First-principles data

Sn2SiC (R3m), neutral interstitial Li, 28-site supercell / DFT-LDA / average DOS within approximately ±0.4 eV of the Fermi level 0.266 states/eV per atom
NiCu2Al4 (R3m), neutral Ni-on-Al antisite (site 2 of 4), 28-atom cell / DFT (PBE) / average DOS within approximately ±0.4 eV of the Fermi level 0.482 states/eV per atom
CuSn3O4 (P4mm) / DFT-LDA (remark: doubtful) / average DOS within approximately ±0.4 eV of the Fermi level 0.191 states/eV per atom
ZrC (Immm) / r2SCAN meta-GGA / average DOS within approximately ±0.4 eV of the Fermi level 0.140 states/eV per atom